TiCuNiAl [F-43m] by r2SCAN => reflectance at 589 nm 45.14 %, refractive index at a wavelength of 589 nm 3.356, extinction coefficient at 589 nm 2.344, refractive index at a wavelength of 193 nm 1.545, extinction coefficient at 193 nm 2.263
BaCu2P4 [Fddd] by PET-OMAD-S (machine-learned potential) => volume per atom 18.3 Å³ per atom
ordered GaP0.125As0.625Sb0.25 [Pmm2], substitutional germanium impurity at the arsenic site (site 2 of 3), 1 out of 10 by MS2 => calculated largest eigenvalue gap in the neighborhood of the Fermi level 0.433 eV, calculated energy of the lowest unoccupied state relative to the highest occupied state 0.000 eV
VPd3 [Pm-3m], substitutional yttrium impurity at the vanadium site, 1 out of 8 by r2SCAN => lattice parameter a 3.906 Å, mean dopant–neighbour distance over the 12 closest atoms 2.842 Å, ΔV_atom/V_atom 1.901 %
InMnGaF6 [P312] by PET-OMat-S (machine-learned potential) => bulk modulus K 33 GPa
IrRh3 [I4/mmm], Mn substituting for Rh (site 1 of 2), 1 in 24 by HSE06 => density of states within about 0.4 eV of the Fermi energy 0.792 states/eV per atom, degree of spin polarisation around E_F -1.57 %, largest atomic spin magnetic moment 4.192 Bohr magnetons
Y4CNSe2 [P2/m], substitutional boron impurity at the nitrogen site, 1 out of 4 by r2SCAN => density of states within about 0.4 eV of the Fermi energy 0.176 states/eV per atom
V3CoNi2 [P4/mmm], (110) facet, slab thickness = 8.9 Å by PBEsol => density of states within about 0.2 eV of the Fermi energy 1.123 states/eV per atom
ordered Hf0.5Ti0.5Ag [P4mm], (110) facet, slab thickness = 4.7 Å by r2SCAN => mean nearest-neighbor separation 2.727 Å, film thickness measured between the outermost atomic centers 2.845 Å, separation of the closest pair of atoms 2.697 Å
HfRu2Si2 [I4/mmm], substitutional gallium impurity at the silicon site, 1 out of 10 by PBEsol => density of states within about 0.4 eV of the Fermi energy 0.429 states/eV per atom
Ta5WC6 [C2/m], substitutional silicon impurity at the carbon site (next to 4 Ta and 2 W), 1 out of 18 by r2SCAN => density of states within about 0.4 eV of the Fermi energy 0.339 states/eV per atom
ZrPb [Pnma] by PET-OMAD-S (machine-learned potential) => volume per atom 23.9 Å³ per atom